At the PBEsol+U level, InAuO (Cmme) shows a N(E) within ~0.4 eV of EF of 0.137 states/eV per atom.